Calculated properties

the second intermediate in the aqueous cleavage of the Al-Sb bond of Al(OH)2(H2O)-SbH2 (a cluster model of AlSb) by H3PO4, 3 further explicit waters, etchant at 1 mol/L, a path on which the metal first binds the new group; at this point: with the bond broken and a new group other than water on the metal; ωB97M-V/SMD//B3LYP-D4; Al-Sb Wiberg bond order (bond to the leaving group) 0.04; intrinsic atomic orbital charge on the central Al 1.60 e; intrinsic atomic orbital charge on the leaving Sb -0.43 e
first intermediate in the cleavage of the Al–Sb bond of the AlSb cluster model Al(OH)2(H2O)-SbH2 by H3PO4 in aqueous solution, 3 further explicit waters, etchant at 1 mol/L, a path on which the metal first binds the new group; at this point: with the bond whole and a new group other than water on the metal; ωB97M-V/SMD//B3LYP-D4; Al-Sb Wiberg bond order (bond to the leaving group) 0.85; intrinsic atomic orbital charge on the central Al 1.21 e; intrinsic atomic orbital charge on the leaving Sb -0.09 e
first transition state in the aqueous oxidation of the Al-Sb bond of Al(OH)2(H2O)-SbH2 (a cluster model of AlSb) by H2O2, 3 further explicit waters, etchant at 1 mol/L, multistep oxidation; at this point: Al-O forms; ωB97M-V/SMD//B3LYP-D4; Al-Sb Wiberg bond order (bond to the leaving group) 0.88; intrinsic atomic orbital charge on the central Al 1.23 e; intrinsic atomic orbital charge on the leaving Sb -0.07 e; Al-O Wiberg bond order (forming bond) 0.09